When SiH3N(CH3)2/(CH3)3CN-covered tetragonal MoSi2(112) (Si-terminated, 2.4 (CH3)3CN/nm²) (slab area 1.65 × 10⁻¹⁴ cm² per cell) is calculated with rev-vdW-DF2 (remark: this method missed its lab check on clean surfaces), the adsorption energy (negative if bound) is -0.38 eV.
We ran rev-vdW-DF2 on the band of the skeletal bend at N bonded to two C and two Ru (mixed with the rock of CH3 bonded to N; symmetric Ru-N stretch of N bonded to two C and two Ru; the higher in wavenumber of 2 such; one mode per cell) at the reacting site after the step SiMe3* → SiMe2* + Me* (earlier: SiMe3(NMe2) dissociates at its bond to NMe2) on Ru(0001) with no preadsorbed species (computational cell 1.0 nm² in area) (remark: such values missed their lab check in r2SCAN+rVV10; the product may have lower forms) and found that its harmonic wavenumber is 506 cm-1.
When an extra Cl atom in amorphous Ta50C25N25 (in one cell, at the highest saddle of the easiest endless path, with nearby atoms Ta 2.44, Ta 2.48, C 2.49, Ta 2.51, Ta 2.62, N 2.70, C 2.76, N 2.77, C 2.79, Ta 2.83, Ta 3.00 Å away) is calculated with r²SCAN (remark: a learned potential made the glass), the Bader charge of Cl is -0.73 e, the rough partial volume of Cl is 17.7 Å³ and the largest displacement of a host atom (one of C) is 1.30 Å.
When the band of the Ga-O stretch of OH bonded to Ga (the lower in wavenumber of 2 such; one mode per cell) at the reacting site before the step O-H* + TiCl4 → O-TiCl3* + HCl on amorphous InGaZnO4 surface with 6.9 OH groups per nm² (computational cell 1.2 nm² in area) is calculated with GGA-PBEsol (remark: not checked against measurements; one small patch, and a learned potential made the glass), the infrared intensity (per cell, field normal to the surface) is 32 km/mol.
When an N vacancy with added H and F near the interface of Si3N4 on the polar faces of GaN (depth 1.2 Å in a-Si3N4 from interface 1 with the Ga face (0001) of GaN) is calculated with HISS (remark: one site in one model; not checked against measurements), the passivation reaction energy (negative if exothermic) exchanging atoms with H2 molecules and F2 molecules (Fermi level at mid-gap of GaN) is -5.40 eV and the passivation reaction energy (negative if exothermic) from HF (Fermi level at mid-gap of GaN) is -2.36 eV.
We ran DD-RSH-CAM on Pt replacing Mg in ordered Mg0.5Zn0.5O (Pmc21) (alloy with an ordered atomic arrangement) and found that its highest stable charge is 3 e and its lowest stable charge is -2 e.
We ran r2SCAN+rVV10 on zincblende Al0.75Sc0.25N containing substitutional Be (2.08 at.%, cation basis) and O (2.08 at.%, anion basis) (zero stress, one Al35Sc12BeN47O special quasirandom structure (SQS)) (remark: not checked against measurements) and found that its energy relative to the wurtzite phase is 100.3 meV per formula unit.
When Ni2AuSn4 (R-3m) (Fuchs–Sondheimer p = 0, no grain-boundary scattering, averaged over orientations) is calculated with r2SCAN + a Boltzmann size-effect model (remark: not checked against measurements; its bulk resistivity comes from a calculation that missed its lab check), the thin-film resistivity at 295 K (5 nm thick) is 26.8 μΩ cm, the thin-film resistivity at 295 K (10 nm thick) is 19.4 μΩ cm, the thin-film resistivity at 295 K (20 nm thick) is 15.3 μΩ cm and the thin-film resistivity at 295 K (50 nm thick) is 12.9 μΩ cm.
When the etch step (*Ge)2(*GeH)Ge(OH) + HBr(g) → (*Ge)2GeBr(OH) + *GeH2 (HBr breaking the Ge-Ge dimer bond) on Ge(100)-(2×1) fully covered by OH–Ge–Ge–H dimers, all oriented the same way within the row (reacting Ge with initial Ge–O 1.80 Å and Ge–Ge 2.44, 2.45, 2.51 Å, 2.51 Å bond cleaved, 1.28 nm² supercell) is calculated with HSE06-D3(BJ)//r2SCAN+rVV10 with a ωB97M-V cluster correction (remark: r2SCAN+rVV10 missed its lab check on barriers; a higher saddle may lie on the way; a proton is already shared or passed in the adsorbed state), the activation barrier (from the adsorbed state) is 1.87 eV.
When a surface Hf atom (bonded to 5 O, and to F of the adsorbate; 1.2 Å below the adsorbate-free surface's top heavy atom) beside reacted MoF6 (split into F5MoO (with O from the slab, on Hf) and F (on Hf)) on hydroxylated monoclinic HfO2(001), with 7.6 bridging OH per nm² (coverage 0.95 per nm²) is calculated with r2SCAN ΔSCF on r2SCAN+rVV10 geometries (remark: its lab check passed, but had no case like this; other products may be lower; less sure for a transition metal in a compound), the core-level Hf 4f7/2 binding-energy shift (relative to the substrate's own line) is 0.63 eV, the initial-state part of the Hf 4f7/2 shift (relative to the substrate's own line) is 0.35 eV and the final-state (screening) part of the Hf 4f7/2 shift (relative to the substrate's own line) is 0.28 eV.
We ran r²SCAN on Mo replacing Al in luzonite Ga0.75Al0.25As (alloy with an ordered atomic arrangement) and found that its Bader charge of the Mo atom (defect charge +1) is 0.95 e and its Bader charge of the Mo atom (defect charge -1) is 0.69 e.
When a bilayer of PtSSe (Se-Pt-S from the bottom) on PtSe2 in AbC CaB stacking (stacking listed bottom to top, anions in uppercase, layers strained to a common in-plane lattice constant) is calculated with HSE06-D3(BJ) on r2SCAN+rVV10 geometries (remark: not checked against measurements), the electrostatic potential step (vacuum above minus below) is -758.2 mV.
When a Ga atom (bonded to 4 O at 1.83 to 1.91 Å) in amorphous In-Ga-Zn-O (In:Ga:Zn = 2:1:3) (quenched, defect-free, sample ID 3) is calculated with r²SCAN (remark: such values missed their lab check; a learned potential made the glass), the quadrupole coupling C_Q of ⁷¹Ga is 11.5 MHz and the field-gradient asymmetry η is 0.21.
We ran HSE06 on a defect pair of C replacing Si and an O monovacancy in α-quartz silica (overall spin moment 0 μB when the defect charge is +2, 1 μB when it is +1, metastable arrangement when it is +1) (remark: one charge is never the lowest (negative U); an unsure charge correction; such values missed their lab check) and found that its relaxation energy (charge +2, from the geometry of charge +1) is 2.67 eV, its Huang Rhys factor (charge +2, from the geometry of charge +1) is 47, its effective phonon energy (charge +2, along the +2/+1 configuration coordinate) is 53 meV, its relaxation energy (charge +1, from the geometry of charge +2) is 2.02 eV, its Huang Rhys factor (charge +1, from the geometry of charge +2) is 31 and its effective phonon energy (charge +1, along the +2/+1 configuration coordinate) is 61 meV.
When Hf0.5Zr0.5O2:Ag (Pca2₁, 6.25% cation-site substitution, 4.69% of O sites vacant for charge balance) (zero stress, single Hf15Zr15Ag2O61 SQS, single domain, axis 1 ∥ long axis, axis 3 ∥ P (fluorite reference)) is calculated with LDA (remark: not checked against measurements; functionals disagree widely), the piezoelectric constant e33 is -0.87 C/m².
We ran optB88-vdW//rev-vdW-DF2 on the reaction AlH2(N(CH3)3)* → AlH2* + N(CH3)3* on Al/Cu-terminated θ-CuAl2(101) (remark: this method puts whole depositions too far uphill) and found that its reaction energy (each species adsorbed separately) is 0.11 eV.